DFT results

HSE06 ΔSCF run on all-amorphous HfO2-on-InGa3Zn2O8 stack, In atom (bonded to 5 O at 2.07 to 2.33 Å; 2.9 Å from the defect's centre; 2.2 Å into the amorphous InGa3Zn2O8 from the interface) at a Ga vacancy with added 2 H (charge -1; 2.9 Å into the amorphous InGa3Zn2O8 from the interface) in a stack (remark: atoms' shifts narrowly missed their lab check; one small model of the interface; includes a wider rearrangement of the stack) finished: core-level In 3d binding-energy shift (relative to the same atom without the defect) = -0.07 eV
r2SCAN ΔSCF run on amorphous mixed oxide of indium, gallium and zinc in the atomic proportions 4:1:1, In atom (neighbours O at 2.08, 2.12, 2.15, 2.17, 2.35 and 2.39 Å; nearest metal In at 3.07 Å), defect-free, quenched sample 5 (remark: not checked against measurements; a learned potential made the glass) finished: core-level In 3d binding-energy shift (relative to its element's mean in the defect-free film) = -0.13 eV
r2SCAN ΔSCF run on amorphous mixed oxide of indium, gallium and zinc in the atomic proportions 5:1:6, metal atom (of those within 4 Å) whose 1s level changes most at interstitial H (charge +1) (remark: not checked against measurements; a learned potential made the glass; without the cell's charged background, about 0.2 eV higher per unit of positive charge; some sites include a lasting rearrangement of the glass) finished: core-level In 3d binding-energy shift (relative to its element's mean in the defect-free film, mean over 13 sites where that is In) = 0.37 eV, core-level In 3d binding-energy shift (relative to its element's mean in the defect-free film, lowest of 13 sites where that is In) = -0.06 eV, core-level In 3d binding-energy shift (relative to its element's mean in the defect-free film, highest of 13 sites where that is In) = 0.94 eV
LAK ΔSCF on r2SCAN geometries run on amorphous mixed oxide of indium, gallium and zinc in the atomic proportions 2:3:1, In atom (neighbours O at 2.16, 2.20, 2.21, 2.22 and 2.49 Å; H at 1.81 Å; nearest metal Ga at 3.02 Å; 1.81 Å from the defect) at an O vacancy with one H 2.1 Å away (charge -1; as H on metal; the missing O was bonded to 1 In and 2 Ga; the metals nearest to the vacant site are Ga at 1.6 Å, Ga at 1.6 Å, In at 2.3 Å, Ga at 3.5 Å and Ga at 3.8 Å) (remark: not checked against measurements; a learned potential made the glass; metals trap two of the electrons, and in HSE06 such forms are almost never as stable as charge +1; without the cell's charged background, about 0.2 eV higher per unit of positive charge) finished: core-level In 3d binding-energy shift (relative to its element's mean in the defect-free film) = 0.15 eV
LAK ΔSCF on r2SCAN geometries run on amorphous mixed oxide of indium, gallium and zinc in the atomic proportions 5:1:3, In atom (neighbours O at 2.03, 2.09, 2.12 and 2.39 Å; H at 1.80 Å; nearest metal Zn at 3.25 Å; 1.8 Å from the defect) at an O vacancy holding two H (charge 0; as two H on metals; the missing O was bonded to 2 In, 1 Ga and 1 Zn; nearest metals Zn at 2.1 Å, Ga at 2.1 Å, In at 2.2 Å, In at 2.3 Å and In at 3.4 Å) (remark: not checked against measurements; a learned potential made the glass) finished: core-level In 3d binding-energy shift (relative to its element's mean in the defect-free film) = -0.43 eV
LAK ΔSCF on r2SCAN geometries run on amorphous ternary oxide containing indium and gallium in a mole ratio of 1 to 2, In atom (with a share of the trapped electrons; neighbours O at 2.12, 2.18, 2.20 and 2.26 Å; nearest metal In at 2.92 Å; 3.71 Å from the defect) at interstitial H (charge -1; as a hydroxyl; nearest metals In at 2.5 Å, In at 2.5 Å, In at 2.5 Å, Ga at 2.9 Å and Ga at 3.1 Å) (remark: not checked against measurements; a learned potential made the glass; metals trap two of the electrons, and in HSE06 such forms are almost never as stable as charge +1; includes a lasting rearrangement of the glass; without the cell's charged background, about 0.2 eV higher per unit of positive charge) finished: core-level In 3d binding-energy shift (relative to its element's mean in the defect-free film) = -0.32 eV
HSE06 ΔSCF on r2SCAN geometries run on amorphous ternary oxide containing indium and gallium in a mole ratio of 2 to 1, metal with a share of the trapped electrons at interstitial H (charge -1; with two electrons trapped on metals) (remark: not checked against measurements; a learned potential made the glass; without the cell's charged background, about 0.2 eV higher per unit of positive charge; some sites may ionize in a larger cell; some sites aren't minima in HSE06; some sites include a lasting rearrangement of the glass; most sites are probably less stable than at charge +1) finished: core-level In 3d binding-energy shift (relative to its element's mean in the defect-free film, mean over 48 sites where that is In) = -0.49 eV, core-level In 3d binding-energy shift (relative to its element's mean in the defect-free film, lowest of 48 sites where that is In) = -1.34 eV, core-level In 3d binding-energy shift (relative to its element's mean in the defect-free film, highest of 48 sites where that is In) = 0.10 eV, core-level In 3d binding-energy shift (relative to its element's mean in the defect-free film, mean over the 8 sites where it's bonded to 3 O) = -0.61 eV, core-level In 3d binding-energy shift (relative to its element's mean in the defect-free film, mean over the 27 sites where it's bonded to 4 O) = -0.47 eV, core-level In 3d binding-energy shift (relative to its element's mean in the defect-free film, mean over the 12 sites where it's bonded to 5 O) = -0.44 eV
LAK ΔSCF on r2SCAN geometries run on amorphous In-Zn oxide (In:Zn = 5:1), In atom (neighbours O at 2.14, 2.15, 2.19, 2.20, 2.25 and 2.32 Å; nearest metal In at 3.27 Å; 2.37 Å from the defect) at interstitial H (charge +1; as a hydroxyl; nearest metals Zn at 2.3 Å, In at 2.4 Å, In at 2.4 Å, In at 2.6 Å and In at 3.7 Å) (remark: not checked against measurements; a learned potential made the glass; without the cell's charged background, about 0.2 eV higher per unit of positive charge) finished: core-level In 3d binding-energy shift (relative to its element's mean in the defect-free film) = 0.10 eV